Simulation summary

glassy InGaZnO₄, O atom (bonded to 2 In and 2 Zn; 2.69 Å from the defect) at an O vacancy holding one H (charge -1; as H on metal; the missing O was bonded to 1 In and 2 Ga; nearest metals Ga at 1.5 Å, Zn at 1.6 Å, Zn at 2.3 Å, Ga at 2.5 Å and Ga at 3.0 Å) | HSE06 on r2SCAN geometries (remark: such values missed their lab check; a learned potential made the glass; metals trap two of the electrons, and in HSE06 such forms are almost never as stable as charge +1) | ¹⁷O C_Q: 2.66 MHz
amorphous oxide with a metal composition of In:Ga:Zn = 2:1:1, O atom (bonded to 2 In and 1 Ga; 2.91 Å from the defect) at interstitial H (charge -1; as H on metal; nearest metals Zn at 1.7 Å, Zn at 1.7 Å, In at 2.5 Å, Ga at 3.0 Å and Zn at 3.2 Å) | r2SCAN (remark: such values missed their lab check; a learned potential made the glass; usually not the lowest form at this charge) | ¹⁷O C_Q: 4.08 MHz | asymmetry parameter η of the electric field gradient tensor: 0.24
amorphous oxide with a metal composition of In:Ga:Zn = 2:1:2, O atom (bonded to 4 In; 3.41 Å from the defect) at an O vacancy holding two H (charge +2; as one H on metal and a hydroxyl; the missing O was bonded to 2 In, 1 Ga and 1 Zn; nearest metals Zn at 1.9 Å, In at 2.2 Å, Ga at 2.4 Å, In at 2.6 Å and Zn at 3.2 Å) | LAK on r2SCAN geometries (remark: such values missed their lab check; a learned potential made the glass) | ¹⁷O C_Q: -0.61 MHz
amorphous oxide with a metal composition of In:Ga:Zn = 1:3:2, O atom (bonded to 1 In, 1 Ga and 1 Zn at 1.85 to 2.10 Å), no defects, quench #1 | HSE06 on r2SCAN geometries (remark: such values missed their lab check; a learned potential made the glass) | ¹⁷O C_Q: 5.31 MHz
amorphous oxide with a metal composition of In:Ga:Zn = 4:2:3, O atom (bonded to 2 In and 1 Ga; 2.87 Å from the defect) at interstitial H (charge +1; as a hydroxyl; nearest metals Ga at 2.3 Å, Zn at 2.4 Å, Ga at 2.8 Å, In at 3.1 Å and Zn at 3.2 Å) | HSE06 on r2SCAN geometries (remark: such values missed their lab check; a learned potential made the glass) | ¹⁷O C_Q: 3.48 MHz
amorphous In-Ga oxide (In:Ga = 3:1), O atom (bonded to 2 In and 1 Ga; to 3 In and 1 Ga without the defect; 2.60 Å from the defect) at interstitial H (charge +1; as a hydroxyl; nearest metals Ga at 2.3 Å, In at 2.6 Å, In at 2.8 Å, In at 3.0 Å and In at 3.0 Å) | r2SCAN (remark: such values missed their lab check; a learned potential made the glass) | ¹⁷O C_Q: 5.95 MHz | asymmetry parameter η of the electric field gradient tensor: 0.46
amorphous oxide with a metal composition of In:Ga:Zn = 1:1:2, O atom (bonded to 1 Ga and 3 Zn; 2.64 Å from the defect) at interstitial H (charge -1; as H on metal; nearest metals Ga at 1.7 Å, In at 1.9 Å, Zn at 2.7 Å, In at 3.1 Å and Zn at 3.2 Å) | r2SCAN (remark: such values missed their lab check; a learned potential made the glass; usually not the lowest form at this charge) | ¹⁷O C_Q: -1.74 MHz | asymmetry parameter η of the electric field gradient tensor: 0.74